{"compound": "orthorhombic calcium zirconium oxide", "method": "derived from the RPA on formation and cohesion (on r2SCAN's orbitals)", "RPA-calculated energy of formation per atom of oxygen [eV]": -5.95}
{"compound": "Dy3Fe6Ge5", "space_group": "Immm", "method": "r2SCAN+DMFT at 600 K with a fixed double counting, paramagnetic", "remark": "4f levels left out; 4f moments left out", "E_g (DMFT, paramagnetic) [eV]": 0.0, "instantaneous on-site magnetic moment m_inst (DMFT) [μB]": 2.335}
{"compound": "Ag3PSe4", "space_group": "Pmn2_1", "method": "r²SCAN", "theoretical density [g/cm³]": 5.71, "energy above the convex hull of competing phases [meV/atom]": 2, "cohesive energy per atom [eV atom⁻¹]": 2.92}
{"compound": "Fe4AlGe", "space_group": "C2/m", "method": "r²SCAN", "bulk elastic modulus [GPa]": 152}
{"compound": "NaGeSbO5", "space_group": "C2/c", "method": "r2SCAN+rVV10", "theoretical bandgap energy [eV]": 3.09}
{"compound": "MnPd5", "space_group": "Cmmm", "method": "r²SCAN", "modulus of rigidity (G) [GPa]": 62, "Young's modulus [GPa]": 166}
{"compound": "MgHgO2", "space_group": "R-3m", "method": "the relaxation of a second structure type (r2SCAN)", "DFT E_g(chalcopyrite) − E_g(original phase) [eV]": -1.92, "relative volume change on going to the chalcopyrite phase [%]": 8.1}
{"compound": "SrAl2O4 (strontium aluminate)", "space_group": "C2", "method": "a fit to the RPA's screening (on r2SCAN's bands)", "screening wavenumber [Å⁻¹]": 1.36}
{"compound": "Ge (germanium)", "method": "HSE06", "theoretical lowest direct bandgap [eV]": 0.87, "theoretical E_g (with SOC) [eV]": 0.70}
{"compound": "GdMnO3", "space_group": "Pnma", "method": "r2SCAN+U", "theoretical density [g/cm³]": 7.41, "energy above the convex hull of competing phases [meV/atom]": -40}
{"compound": "AgAlSnTe4", "space_group": "I-4", "method": "G0W0 with spin-orbit coupling", "theoretical bandgap energy [eV]": 1.30}
{"compound": "CsNbN2", "space_group": "Fd-3m", "method": "r²SCAN", "ΔH_f [eV atom⁻¹]": -1.00}
{"compound": "Nb4AlC2", "space_group": "P63/mmc", "method": "r²SCAN", "cell volume per atom [Å^3/atom]": 14.4}
{"compound": "stannite CuZn2GaSe4", "method": "HSE06", "ΔH_f [eV atom⁻¹]": -0.75}
{"compound": "Rb3Hg4Bi2", "space_group": "C2/m", "system": "(112) surface", "method": "r2SCAN+rVV10", "VBM depth below vacuum [eV]": 3.40}
{"compound": "TiTa4", "space_group": "R-3m", "method": "r²SCAN", "ΔH_f [eV atom⁻¹]": 0.04}
{"compound": "CaCuSb", "space_group": "P6_3/mmc", "method": "r2SCAN+rVV10", "bulk elastic modulus [GPa]": 60}
{"compound": "Sr2RuNbO6(301) surface", "space_group": "I4/m", "method": "r²SCAN", "surface energy per unit area [J/m^2]": 1.46}
{"compound": "Ag2ZnMnO4", "space_group": "P2/c", "method": "r2SCAN+U", "cell volume per atom [Å^3/atom]": 12.0}
{"compound": "Si(PO4)(OH)", "space_group": "P21/c", "system": "(11-1) surface", "method": "r2SCAN+rVV10", "surface energy per unit area [J/m^2]": 0.84}
{"compound": "Y2Ru", "space_group": "I4/mcm", "system": "(310) surface", "method": "r²SCAN", "surface energy per unit area [J/m^2]": 1.06}
{"compound": "RbNaO", "space_group": "P4/nmm", "method": "HSE06", "theoretical bandgap energy [eV]": 3.68}
{"compound": "Mo3Si4", "space_group": "I4/mmm", "method": "r²SCAN", "ΔH_f [eV atom⁻¹]": -0.41}
{"compound": "LaFe2H6", "space_group": "P6/mmm", "method": "r²SCAN", "cell volume per atom [Å^3/atom]": 8.8}
{"compound": "BiGeTe3(0001) surface", "space_group": "R-3", "method": "r2SCAN+rVV10", "VBM depth below vacuum [eV]": 5.24}
{"compound": "Ba3GdRu2O9", "space_group": "P6_3/mmc", "method": "r²SCAN", "theoretical density [g/cm³]": 6.83, "energy above the convex hull of competing phases [meV/atom]": -2, "cohesive energy per atom [eV atom⁻¹]": 5.71}
{"compound": "Sc2Ir6C", "space_group": "Fm-3m", "method": "r²SCAN", "theoretical density [g/cm³]": 16.39, "energy above the convex hull of competing phases [meV/atom]": -72, "cohesive energy per atom [eV atom⁻¹]": 7.15, "DOS(E_F) [per eV per atom]": 0.32}
{"compound": "ScAsO3", "space_group": "R3c", "method": "AFQMC on cohesion (with the RPA's size correction)", "auxiliary-field QMC cohesive energy E_coh [eV atom⁻¹]": 5.384, "relative correlation contribution to the cohesive energy [%]": 44}
{"compound": "CuCrZrSe4", "space_group": "Imma", "method": "PBEsol+DMFT at 600 K with a fixed double counting", "DMFT magnetic-ion character of the band-edge states (lesser of the two edge values, 0 if there is no gap or a broad band defines it) [%]": 0.00}
{"compound": "Ti2NbSi2", "space_group": "P4/mbm", "method": "PBEsol+DMFT at 600 K with a fixed double counting, paramagnetic", "E_g (DMFT, paramagnetic) [eV]": 0.0, "mass enhancement m*/m from DFT+DMFT": 1.13, "γ_DMFT per f.u. [mJ/(mol K²)]": 6.3, "largest instantaneous local magnetic moment along one axis from DMFT [μB]": 1.75, "max. long-lived local moment m_z (DMFT, PM phase) [μB]": 0.05}
{"compound": "CuV2O6 (copper metavanadate)", "space_group": "P-1", "method": "HSE06", "theoretical lowest direct bandgap [eV]": 3.73}
{"compound": "Ni2HfSi", "space_group": "P6_3/mmc", "method": "the RPA on formation and cohesion (on r2SCAN's orbitals)", "RPA-calculated E_form [eV atom⁻¹]": -0.67, "RPA cohesive energy [eV atom⁻¹]": 5.50}